Relaxed structures from a DFT study of N2H4 adsorbed on Rh(111) precovered with 9.9 F per nm²

They can include metastable forms and reference structures, such as a clean host or a free molecule. Learned potentials proposed many of the starting structures, and made any amorphous part.

A slab (F10H4N2Rh64), relaxed in rev-vdW-DF2 with the first 32 atoms held:
80
Lattice="10.7803 0 0 -5.3901 9.336 0 0 0 22.5" pbc="T T F"
Rh 0 1.556 6
Rh 2.695 1.556 6
Rh 5.39 1.556 6
Rh 8.085 1.556 6
Rh -1.347 3.89 6
Rh 1.347 3.89 6
Rh 4.043 3.89 6
Rh 6.738 3.89 6
Rh -2.695 6.224 6
Rh 0 6.224 6
Rh 2.695 6.224 6
Rh 5.39 6.224 6
Rh -4.043 8.558 6
Rh -1.348 8.558 6
Rh 1.348 8.558 6
Rh 4.043 8.558 6
Rh 1.347 0.778 8.2
Rh 4.043 0.778 8.2
Rh 6.738 0.778 8.2
Rh 9.433 0.778 8.2
Rh 0 3.112 8.2
Rh 2.695 3.112 8.2
Rh 5.39 3.112 8.2
Rh 8.085 3.112 8.2
Rh -1.347 5.446 8.2
Rh 1.347 5.446 8.2
Rh 4.043 5.446 8.2
Rh 6.738 5.446 8.2
Rh -2.695 7.78 8.2
Rh 0 7.78 8.2
Rh 2.695 7.78 8.2
Rh 5.39 7.78 8.2
Rh 5.384 0.009 10.346
Rh 1.351 7.001 10.348
Rh 1.339 2.33 10.437
Rh 4.048 2.338 10.394
Rh 6.741 2.347 10.386
Rh 9.412 2.335 10.384
Rh -2.695 4.684 10.383
Rh -0.015 4.677 10.394
Rh 2.697 4.674 10.392
Rh 5.378 4.664 10.355
Rh -4.028 6.997 10.387
Rh -1.326 7.018 10.419
Rh 4.056 7.004 10.382
Rh -2.701 9.322 10.388
Rh 2.682 9.333 10.395
Rh 5.378 9.319 10.385
Rh -0.005 1.556 12.529
Rh 2.665 1.565 12.54
Rh 5.417 1.603 12.519
Rh -1.366 3.879 12.543
Rh 1.342 3.863 12.549
Rh 4.008 3.878 12.546
Rh -2.657 6.244 12.527
Rh 2.744 6.23 12.512
Rh 5.423 6.188 12.546
Rh -4.065 8.551 12.55
Rh 1.338 8.556 12.484
Rh 8.043 1.597 12.562
Rh 6.715 3.943 12.55
Rh 0.009 6.179 12.559
Rh 4.053 8.502 12.558
Rh -1.389 8.59 12.56
F 9.576 0.887 14.111
F 0.163 7.878 14.091
F 3.563 0.682 14.175
F 6.6 1.507 14.244
F 0.992 5.057 14.185
F 3.228 7.28 14.248
F -1.582 3.745 14.471
F 3.911 3.833 14.52
F -2.461 6.371 14.471
F -4.298 8.457 14.479
N 6.476 4.476 14.574
N 5.755 5.73 14.573
H 5.909 3.752 15.041
H 7.434 4.593 14.962
H 4.842 5.607 15.037
H 6.337 6.499 14.962

A slab (F10H4N2Rh64), relaxed in rev-vdW-DF2 with the first 32 atoms held:
80
Lattice="10.7803 0 0 -5.3901 9.336 0 0 0 22.5" pbc="T T F"
Rh 0 1.556 6
Rh 2.695 1.556 6
Rh 5.39 1.556 6
Rh 8.085 1.556 6
Rh -1.347 3.89 6
Rh 1.347 3.89 6
Rh 4.043 3.89 6
Rh 6.738 3.89 6
Rh -2.695 6.224 6
Rh 0 6.224 6
Rh 2.695 6.224 6
Rh 5.39 6.224 6
Rh -4.043 8.558 6
Rh -1.348 8.558 6
Rh 1.348 8.558 6
Rh 4.043 8.558 6
Rh 1.347 0.778 8.2
Rh 4.043 0.778 8.2
Rh 6.738 0.778 8.2
Rh 9.433 0.778 8.2
Rh 0 3.112 8.2
Rh 2.695 3.112 8.2
Rh 5.39 3.112 8.2
Rh 8.085 3.112 8.2
Rh -1.347 5.446 8.2
Rh 1.347 5.446 8.2
Rh 4.043 5.446 8.2
Rh 6.738 5.446 8.2
Rh -2.695 7.78 8.2
Rh 0 7.78 8.2
Rh 2.695 7.78 8.2
Rh 5.39 7.78 8.2
Rh 2.693 0.007 10.345
Rh 2.704 4.656 10.349
Rh 6.731 7.001 10.35
Rh 1.329 2.345 10.387
Rh 4.046 2.324 10.409
Rh 6.756 2.341 10.403
Rh 9.439 2.307 10.425
Rh -2.679 4.663 10.365
Rh -0.002 4.674 10.381
Rh 5.384 4.683 10.383
Rh -1.369 6.992 10.382
Rh 1.322 7.001 10.382
Rh 4.021 7.01 10.388
Rh -5.385 9.33 10.399
Rh -0.01 9.322 10.419
Rh 2.697 9.323 10.41
Rh 2.703 1.583 12.533
Rh 5.373 1.561 12.544
Rh -1.322 3.883 12.544
Rh 1.366 3.94 12.541
Rh 4.067 3.872 12.534
Rh 6.749 3.926 12.514
Rh -2.699 6.189 12.514
Rh 2.657 6.187 12.545
Rh 5.342 6.232 12.51
Rh -0.053 6.251 12.52
Rh -4.013 8.557 12.503
Rh -1.377 8.575 12.544
Rh 0.064 1.6 12.573
Rh 8.025 1.597 12.592
Rh 1.327 8.525 12.551
Rh 4.03 8.486 12.571
F 9.422 0.775 14.065
F 6.556 1.784 14.211
F 7.11 5.202 14.159
F -2.689 8.268 14.161
F 1.563 1.569 14.258
F 4.841 7.25 14.256
F -1.167 3.724 14.473
F 4.154 3.832 14.507
F -0.287 6.347 14.463
F 1.535 8.401 14.479
N 1.574 4.475 14.565
N 2.302 5.724 14.567
H 0.616 4.602 14.948
H 2.129 3.743 15.035
H 3.214 5.595 15.032
H 1.725 6.499 14.953

A slab (F10H4N2Rh64), relaxed in rev-vdW-DF2 with the first 32 atoms held:
80
Lattice="10.7803 0 0 -5.3901 9.336 0 0 0 22.5" pbc="T T F"
Rh 0 1.556 6
Rh 2.695 1.556 6
Rh 5.39 1.556 6
Rh 8.085 1.556 6
Rh -1.347 3.89 6
Rh 1.347 3.89 6
Rh 4.043 3.89 6
Rh 6.738 3.89 6
Rh -2.695 6.224 6
Rh 0 6.224 6
Rh 2.695 6.224 6
Rh 5.39 6.224 6
Rh -4.043 8.558 6
Rh -1.348 8.558 6
Rh 1.348 8.558 6
Rh 4.043 8.558 6
Rh 1.347 0.778 8.2
Rh 4.043 0.778 8.2
Rh 6.738 0.778 8.2
Rh 9.433 0.778 8.2
Rh 0 3.112 8.2
Rh 2.695 3.112 8.2
Rh 5.39 3.112 8.2
Rh 8.085 3.112 8.2
Rh -1.347 5.446 8.2
Rh 1.347 5.446 8.2
Rh 4.043 5.446 8.2
Rh 6.738 5.446 8.2
Rh -2.695 7.78 8.2
Rh 0 7.78 8.2
Rh 2.695 7.78 8.2
Rh 5.39 7.78 8.2
Rh 2.686 0.008 10.344
Rh 6.722 7.003 10.336
Rh -1.334 2.322 10.415
Rh 1.363 2.342 10.392
Rh 4.039 2.304 10.426
Rh 6.731 2.337 10.4
Rh -2.68 4.675 10.388
Rh 0.002 4.675 10.383
Rh 2.707 4.657 10.356
Rh 5.377 4.659 10.354
Rh -1.355 7.023 10.38
Rh 1.352 6.998 10.387
Rh 4.041 6.984 10.412
Rh 0.013 9.329 10.39
Rh 2.712 9.318 10.412
Rh 5.388 9.323 10.409
Rh 8.115 1.562 12.548
Rh -1.34 3.881 12.546
Rh 4.045 3.878 12.534
Rh 6.735 3.91 12.51
Rh -2.692 6.23 12.503
Rh -0.049 6.245 12.511
Rh 5.37 6.195 12.522
Rh -4.064 8.529 12.508
Rh 1.373 8.523 12.547
Rh -1.337 8.561 12.505
Rh -0.007 1.561 12.55
Rh 2.638 1.597 12.572
Rh 5.461 1.591 12.584
Rh 1.351 3.946 12.555
Rh 2.678 6.191 12.574
Rh 4.06 8.521 12.573
F 4.072 0.748 14.072
F 6.391 5.248 14.138
F -3.012 7.721 14.115
F 1.204 1.5 14.245
F 6.928 1.804 14.207
F -0.331 6.34 14.45
F -1.261 3.75 14.481
F 4.055 3.759 14.504
F 4.236 8.271 14.48
F 1.351 8.421 14.475
N 1.535 4.499 14.581
N 2.271 5.749 14.59
H 0.578 4.639 14.96
H 1.686 6.529 14.955
H 2.091 3.775 15.06
H 3.159 5.617 15.095
